{"formula": "Zr3TiC2N2 (01-18) surface", "sg": "R-3m, rhombohedral", "case": "slab: large", "xc": "learned potential, on a structure that it relaxed and DFT didn't", "E_ads(H) from an ML potential on its own relaxed geometry without DFT relaxation [eV]": -0.13, "E_ads(N) from an ML potential on its own relaxed geometry without DFT relaxation [eV]": -0.29, "E_ads(H) − E_ads(N) from an MLIP (MLIP-relaxed structure, no DFT relaxation) [eV]": 0.17}
{"formula": "TaNbC2 (001) surface", "sg": "P4/nmm, tetragonal", "case": "slab: large", "xc": "learned potential, on a structure that it relaxed and DFT didn't", "E_ads(H) from an ML potential on its own relaxed geometry without DFT relaxation [eV]": 0.22}
{"formula": "ZrCuGe2 (112) surface", "sg": "P4/nmm, tetragonal", "case": "slab: large", "xc": "learned potential, on a structure that it relaxed and DFT didn't", "E_ads(H) from an ML potential on its own relaxed geometry without DFT relaxation [eV]": -0.57, "OH adsorption energy from a machine learning potential (structure relaxed with that potential, not DFT) [eV]": -1.28, "MLIP adsorption energy of H relative to that of OH (MLIP-relaxed structure, no DFT relaxation) [eV]": 0.71}
{"formula": "Hf3TiC2N2 (01-18) surface", "sg": "R-3m, rhombohedral", "case": "slab: large", "xc": "learned potential, on a structure that it relaxed and DFT didn't", "E_ads(H) from an ML potential on its own relaxed geometry without DFT relaxation [eV]": -0.27, "E_ads(N) from an ML potential on its own relaxed geometry without DFT relaxation [eV]": -0.23, "E_ads(H) − E_ads(N) from an MLIP (MLIP-relaxed structure, no DFT relaxation) [eV]": -0.04}
{"formula": "Ni2FeTe4 (001) surface", "sg": "C2/m, monoclinic", "case": "slab: large", "xc": "learned potential, on a structure that it relaxed and DFT didn't", "E_ads(H) from an ML potential on its own relaxed geometry without DFT relaxation [eV]": 0.55, "E_ads(S) from an ML potential on its own relaxed geometry without DFT relaxation [eV]": 0.73, "E_ads(H) − E_ads(S) from an MLIP (MLIP-relaxed structure, no DFT relaxation) [eV]": -0.18}
{"formula": "Fe2Co3NiCuTe", "sg": "R-3m", "case": "(0001) surface, slab: large", "xc": "learned potential, on a structure that it relaxed and DFT didn't", "E_ads(H) from an ML potential on its own relaxed geometry without DFT relaxation [eV]": 0.65, "CO adsorption energy from a machine learning potential (structure relaxed with that potential, not DFT) [eV]": -0.11, "MLIP adsorption energy of H relative to that of CO (MLIP-relaxed structure, no DFT relaxation) [eV]": 0.76}
{"formula": "NiZrTe", "sg": "P-3m1", "case": "(0001) surface", "xc": "learned potential, on a structure that it relaxed and DFT didn't", "E_ads(H) from an ML potential on its own relaxed geometry without DFT relaxation [eV]": -0.01}
{"formula": "Ni6AuGe2 (0001) surface", "sg": "P-3m1, trigonal", "case": "slab: large", "xc": "learned potential, on a structure that it relaxed and DFT didn't", "E_ads(H) from an ML potential on its own relaxed geometry without DFT relaxation [eV]": -0.89, "E_ads(Cl) from an ML potential on its own relaxed geometry without DFT relaxation [eV]": -1.58, "E_ads(H) − E_ads(Cl) from an MLIP (MLIP-relaxed structure, no DFT relaxation) [eV]": 0.69}
{"formula": "D024 HfPd3 (0001) surface", "xc": "learned potential, on a structure that it relaxed and DFT didn't", "E_ads(H) from an ML potential on its own relaxed geometry without DFT relaxation [eV]": -0.64, "CO adsorption energy from a machine learning potential (structure relaxed with that potential, not DFT) [eV]": -0.90, "MLIP adsorption energy of H relative to that of CO (MLIP-relaxed structure, no DFT relaxation) [eV]": 0.25}
{"formula": "YCoC", "sg": "P42/mmc", "case": "(101) surface", "xc": "learned potential, on a structure that it relaxed and DFT didn't", "E_ads(H) from an ML potential on its own relaxed geometry without DFT relaxation [eV]": -0.65}
{"formula": "Na2Mg3W5N10 (0001) surface", "sg": "R3m, rhombohedral", "xc": "learned potential, on a structure that it relaxed and DFT didn't", "E_ads(H) from an ML potential on its own relaxed geometry without DFT relaxation [eV]": -1.58, "E_ads(Cl) from an ML potential on its own relaxed geometry without DFT relaxation [eV]": -1.63, "E_ads(H) − E_ads(Cl) from an MLIP (MLIP-relaxed structure, no DFT relaxation) [eV]": 0.05}
{"formula": "Hf3WC4 (201) surface", "sg": "Cmmm, orthorhombic", "case": "slab: large", "xc": "learned potential, on a structure that it relaxed and DFT didn't", "E_ads(H) from an ML potential on its own relaxed geometry without DFT relaxation [eV]": 0.02}
{"formula": "TaNi2Cu (001) surface", "sg": "C2/m, monoclinic", "xc": "learned potential, on a structure that it relaxed and DFT didn't", "E_ads(H) from an ML potential on its own relaxed geometry without DFT relaxation [eV]": -0.23, "OH adsorption energy from a machine learning potential (structure relaxed with that potential, not DFT) [eV]": -0.06, "MLIP adsorption energy of H relative to that of OH (MLIP-relaxed structure, no DFT relaxation) [eV]": -0.17}
{"formula": "TiFeNi4Al2 (100) surface", "sg": "P4/mmm, tetragonal", "xc": "learned potential, on a structure that it relaxed and DFT didn't", "E_ads(H) from an ML potential on its own relaxed geometry without DFT relaxation [eV]": -0.78, "E_ads(N) from an ML potential on its own relaxed geometry without DFT relaxation [eV]": -1.70, "NH2 adsorption energy from a machine learning potential (structure relaxed with that potential, not DFT) [eV]": -0.95}
{"formula": "Sc3Ga5O12", "sg": "P21/m", "case": "(100) surface", "xc": "learned potential, on a structure that it relaxed and DFT didn't", "E_ads(H) from an ML potential on its own relaxed geometry without DFT relaxation [eV]": 2.30}
{"formula": "NiIrP (001) surface", "sg": "P4/nmm, tetragonal", "case": "slab: large", "xc": "learned potential, on a structure that it relaxed and DFT didn't", "E_ads(H) from an ML potential on its own relaxed geometry without DFT relaxation [eV]": -0.52, "E_ads(S) from an ML potential on its own relaxed geometry without DFT relaxation [eV]": -2.63, "E_ads(H) − E_ads(S) from an MLIP (MLIP-relaxed structure, no DFT relaxation) [eV]": 2.10}
{"formula": "thiospinel CuIr2S4 (100) surface", "sg": "Fd-3m, cubic", "xc": "learned potential, on a structure that it relaxed and DFT didn't", "E_ads(H) from an ML potential on its own relaxed geometry without DFT relaxation [eV]": -0.44, "E_ads(S) from an ML potential on its own relaxed geometry without DFT relaxation [eV]": 0.02, "CO adsorption energy from a machine learning potential (structure relaxed with that potential, not DFT) [eV]": -1.62}
{"formula": "Ti16N15", "sg": "P4/mmm", "case": "(001) surface", "xc": "learned potential, on a structure that it relaxed and DFT didn't", "E_ads(H) from an ML potential on its own relaxed geometry without DFT relaxation [eV]": 0.24, "E_ads(N) from an ML potential on its own relaxed geometry without DFT relaxation [eV]": 1.49, "E_ads(H) − E_ads(N) from an MLIP (MLIP-relaxed structure, no DFT relaxation) [eV]": -1.25}
{"formula": "ZrWC2 (10-14) surface", "sg": "R-3m, rhombohedral", "xc": "learned potential, on a structure that it relaxed and DFT didn't", "E_ads(H) from an ML potential on its own relaxed geometry without DFT relaxation [eV]": -0.01, "E_ads(N) from an ML potential on its own relaxed geometry without DFT relaxation [eV]": -0.02, "E_ads(H) − E_ads(N) from an MLIP (MLIP-relaxed structure, no DFT relaxation) [eV]": 0.01}